Within HSE06 on r2SCAN geometries, an In atom (neighbours O at 2.08, 2.18, 2.23, 2.28 and 2.33 Å; nearest metal Zn at 3.03 Å; 2.13 Å from the defect) with the most spin in its sphere at an O vacancy (charge +1; the missing O was bonded to 2 In and 2 Zn; nearest metals Zn at 1.9 Å, In at 2.1 Å, In at 2.4 Å, Ga at 3.0 Å and Zn at 3.4 Å) in am-InGaZnO₄ (remark: a learned potential made the glass; it may ionize in a larger cell; this form is never the stable one in HSE06) is found to have a s-orbital spin population in the atom's PAW sphere of 0.075 electrons, a n_p↑ − n_p↓ within the atomic PAW sphere of 0.057 electrons and a d-orbital spin population in the atom's PAW sphere of 0.012 electrons.